First-principles data

* Mg4PdAg3 in P4/mmm: r2SCAN EFG tensor eigenvalue Vzz for Pd 0.58 ×10²¹ V/m², Pd-site field-gradient asymmetry parameter 0.00, Pd quadrupolar coupling constant CQ (absolute value) 9.32 MHz, highest Pd NQR frequency 2.79 MHz
* CsKTlSb in Amm2: r2SCAN+rVV10 shifted to the HSE06 gap long-wavelength refractive index 3.12, electronic part of the relative permittivity (εel) 9.74, refractive index n (λ = 589 nm) 3.12, birefringence in the long-wavelength limit 1.240, Δn at 589 nm 1.085, direct-transition absorption onset at α = 1 × 10⁴ cm⁻¹ 0.69 eV
* InGa2Sn in Pmmn: r2SCAN R at λ = 450 nm 88 %, R at λ = 550 nm 87 %, R at λ = 633 nm 87 %, R at λ = 650 nm 87 %
* SrCoNi in Imma: r2SCAN real part of the dielectric function at 633 nm -4.3, imaginary part of the dielectric function at 633 nm 20
* Mn2Fe3Ge in I41/amd: r2SCAN C11 194 GPa, C12 158 GPa, C13 90.6 GPa, C33 178 GPa, C44 91.6 GPa, C66 148 GPa
* SrSn2Ge2 in P-3m1: r2SCAN average QTAIM atomic volume of Sr 20.7 Å3, average QTAIM atomic volume of Sn 29.9 Å3, average QTAIM atomic volume of Ge 30.1 Å3
* Ba2MnTe3 in Pnma: r2SCAN+rVV10 net magnetization 0.00 μB/atom
* Ni3Pb2Se2 shandite: r2SCAN d(log moment)/d(log volume) -2.63, modulus of hydrostatic compression 65.3 GPa
* CuAu4Zn7 in P-1: r2SCAN avg. Bader charge (Cu) -0.04 e, avg. Bader charge (Au) -0.67 e, avg. Bader charge (Zn) 0.39 e
* Ca2Cu15Al2 in R-3m: r2SCAN (ρλ)_max (worst transport axis) 13.0 ×10⁻¹⁶ Ω m²
* Hf3O in P6322: r2SCAN (remark: metallic, and in good metals electrons carry most of the heat) K/μ 1.97, speed of longitudinal sound waves 4.47 km s⁻¹, transverse sound velocity 2.46 km s⁻¹, Debye sound velocity vD 2.74 km s⁻¹, characteristic Debye temperature Θ 317 K, minimum lattice thermal conductivity 0.79 W m-1 K-1
* NaCd2AlS4 in I-42m: r2SCAN energy offset between the first and second valence bands 0.17 eV